Computed values

Within harmonic transition-state theory on r²SCAN+rVV10//rev-vdW-DF2, the decomposition of surface-bound SiH(CH3)3 to surface-bound Si(CH3)3 and hydrogen adatom on Pt(111) (remark: the same calculation in rev-vdW-DF2 missed its lab check on barriers; the path may rise further; it probably has a faster way to split; only an estimate, as no saddle converged) is found to have a log10 k_fwd (s⁻¹) at 200 °C of 6.7, a log10 k_fwd (s⁻¹) at 300 °C of 7.5, a log10 k_fwd (s⁻¹) at 400 °C of 8.1, a log10 of the site-normalized backward rate constant in s⁻¹ at unit coverages, 300 °C of -7.4 and a log10 of the reaction probability per gas-surface collision at 300 °C of -2.0. The band of the umbrella of CH3 bonded to C (one mode per cell) at the reacting site after the step EtSH → SEt* + H* (EtSH dissociates at a bond to H) on pristine W(110) slab (1.1 nm² cell) was studied in rev-vdW-DF2 (remark: not checked against measurements; the product may have lower forms), where its IR intensity per cell with the field normal to the surface equals 0.0 km/mol.